First-principles data

LiCa3NbN4 [P-1] was studied in r2SCAN with independent particles and HSE06's gap, at 589 nm, where its optical birefringence at λ = 589 nm (provided ħω is below the direct bandgap) equals 0.135 and its refractive index n at 589 nm (below the direct band gap) equals 2.43.
Within HSE, NaSrP [Pnma] is found to have a computed energy band gap of 2.11 eV.
Ra2Pt [P-3m1] was studied in r²SCAN, where its E_f equals -0.64 eV per atom.
Within r²SCAN, Sc2Zr3Si3 [P63/mcm] is found to have a volume of 19.1 A^3/atom.
Within r2SCAN+rVV10, Ag2BaSnTe4 [I-42m] is found to have a net magnetization of 0.00 μB per atom.
Within r2SCAN, for one domain at 0 K, KSrF3 [R3c] is found to have an unsigned longitudinal piezoelectric modulus d in the c direction of 6.1 pC/N.
Within r²SCAN, NaThH4 [P4/mmm] is found to have a r2SCAN resistivity of a square wire of width 8 nm at 300 K of 45.7 μΩ cm.
SbTeI [Pnma] was studied in r2SCAN+rVV10 (remark: without LO-TO splitting), where its ω_max(Γ) equals 177 1/cm.